Computed values

According to r²SCAN with HSE06 band edges, interstitial Zn in K2Zn(H2P2O7)2·2H2O in P-1 (remark: further charges may be stable) has a transition level above valence band (+2/+1) of 3.52 eV, a transition level below conduction band (+2/+1) of 3.61 eV, a transition level above valence band (+1/0) of 4.07 eV and a transition level below conduction band (+1/0) of 3.07 eV.